crystal & case & theory & remark & result \\
\hline
α-cristobalite SiO$_{2}$(101) surface with 4.9 single silanol groups per nm² & surface O atom (bonded to H and Si, and to Mo of the adsorbate; donating an H bond to O; 0.1 Å below the adsorbate-free surface's top heavy atom) beside the adsorbed product of the step O-MoCl4* + MeOH → O-MoCl3(OMe)* + HCl (earlier: MoCl5 binds at O-H and loses Cl as HCl), coverage = 0.61/nm2 & r2SCAN+rVV10 & the product may have lower forms & bond length O-H 0.98 Å; bond length O-Si 1.68 Å; bond length O-Mo (to the adsorbate) 2.35 Å; hydrogen-bond length from H to its acceptor (donated to O) 1.94 Å \\
a-Al$_{2}$O$_{3}$ (7.2 OH/nm²) & surface O atom (bonded to H, and to Si of the adsorbate; donating an H bond to O; 0.9 Å below the adsorbate-free surface's top heavy atom) beside reacted SiCl2 (turned into Cl2HOSi (with OH from the slab, on Al)), coverage = 0.90/nm2 & r2SCAN+rVV10 & one small patch, and a learned potential made the glass; the surface is metastable, as it has a lower form; other products may be lower & bond length O-H 0.97 Å; bond length O-Si (to the adsorbate) 1.66 Å; hydrogen-bond length from H to its acceptor (donated to O) 2.11 Å \\